HSEsol gives the (0001) surface of MnPt₃ [No. 194] (4.5 Å thick) (remark: doubtful: it includes the strain energy of another functional's geometry) a surface energy of 1.73 J/m².
SevenNet-l3i5+D3(BJ) (machine-learned potential) gives I on the Br site (I_Br) (site 1 of 3) in C₆NH₆Br₃ [No. 11] (on 1 of 6 sublattice sites) a substitution energy of 0.24 eV.
MACE-MPA-0 (machine-learned potential) gives a neutral O monovacancy (V_O) (site 2 of 2) in MgCO₃ (magnesium carbonate) [No. 150] (relative to the pure elements, supercell of 45 atoms) a formation energy of 5.57 eV.
DFT-HSE06 gives a neutral Se monovacancy (V_Se) (site 1 of 5) in MgZn₆Se₅Te₂ [No. 160] (42-atom supercell) a computed widest gap near the Fermi level of 1.226 eV and a computed gap between filled and empty levels of 1.226 eV.
DFT-HSE06 gives the (110) surface of NbMo₃ [No. 225] (11.2 Å thick) (remark: doubtful) a density of states within about 0.2 eV of the Fermi level of 0.592 states/eV per atom.
MVS predicts that HfHgGa₂ [No. 12] has a density of states within about 0.4 eV of the Fermi level of 0.298 states/eV per atom.
DFT (LDA) predicts that Ti₄NbVSi₄ [No. 83] (remark: doubtful: it includes the strain energy of another functional's geometry) has an energy of mixing from Ti2NbSi2 and Ti2VSi2 in the P4/mbm structure of 7.197 meV/atom.
BEEF-vdW predicts that Mo substituting for Nb in Nb3Cr3C [Fd-3m] (1 in 12) has a density of states within about 0.4 eV of the Fermi level of 0.894 states/eV per atom.
DFT-HSE06 gives Pb substituting for Si (next to 6 Hf and 2 Si) in HfSi2 [C2/c] (1 in 20) a substitution energy of 2.45 eV.
SOGGA predicts that Se on the As site (Se_As) (next to 1 Ca, 3 Y and 2 Zr) in CaY₂ZrAs₄ [No. 10] (on 1 of 16 sublattice sites) has a density of states within about 0.4 eV of the Fermi level of 0.188 states/eV per atom.
vdW-DF-cx predicts that Sc₂TaB₂ [No. 15] has a computed band gap of 0.00 eV.
DFT (LDA) predicts that U₄Ir₄GaSn [No. 83] has a net magnetic moment of 0.20 μB per atom.
HSE06+D3(BJ) gives Sn on the Sb site (Sn_Sb) (site 4 of 4) in Sb₄Te₃ [No. 12] (on 1 of 24 sublattice sites) a substitution energy of -0.48 eV.
PET-OMat-S (machine-learned potential) predicts that Sn₂Si₅C [No. 6] has a shear modulus (Hill average) of 41.40 GPa, a Young's modulus (Hill average) of 105.6 GPa, a highest zone-centre vibration of the computed cell of 636.5 cm⁻¹, a Poisson's ratio (Hill average) of 0.275, a Vickers hardness (empirical estimate) of 6.251 GPa and a longitudinal speed of sound in a polycrystal of 5.870 km/s.
DFT-PBEsol predicts that TiPdIn [No. 194] has a computed band gap of 0.00 eV.
DFT-PBEsol gives LiAgCuTaTe₄ [No. 16] a bulk modulus of 17 GPa.
DFT-r2SCAN gives Sn₈Si₄Ge₁₁N [No. 38] a density of states within about 0.4 eV of the Fermi level of 0.189 states/eV per atom.
MACE-MPA-0 (machine-learned potential) predicts that S on the N site (S_N) (site 1 of 2) in Ti₈CN₃ [No. 115] (on 1 of 6 sublattice sites) has a substitution energy of 2.22 eV.
DFT-r2SCAN predicts that a neutral native Cu interstitial (Cuᵢ) in CaCuAl [No. 139] (30-atom supercell) has a largest shift of a host atom of 0.216 Å.
DFT (LDA) gives a 2D sheet of Zr₃S₂Se₃Te [No. 8] (thickness 1 layer) an electron affinity of 5.35 eV.
r2SCANh predicts that a neutral S interstitial in Cd5ZnS2Se4 [Cm] (36-atom cell) has a computed widest gap near the Fermi level of 1.676 eV and a computed gap between filled and empty levels of 1.676 eV.
DFT-r2SCAN predicts that Rh on the Li site (Rh_Li) (site 2 of 2) in hexagonal lithium peroxide [No. 194] (on 1 of 16 sublattice sites) (remark: doubtful) has a net spin moment of the cell of 0.000 μB.
DFT-r2SCAN gives the (11-20) surface of Pt₂PdTe₆ [No. 162] (10.5 Å thick) (remark: doubtful: the cell, or its vacuum, may be too small for this result) a work function of 5.01 eV.
r2SCAN+D3(BJ) gives ordered Si₀.₇₅Ge₀.₂₅S₂ [No. 1] a hole mass (harmonic mean over directions) of 1.480 m_e, a shear modulus (Hill average) of 10.41 GPa, a Young's modulus (Hill average) of 26.24 GPa, an energy of mixing from SiS2 and GeS2 in the P21/c structure of 0.820 meV/atom and a Poisson's ratio (Hill average) of 0.260.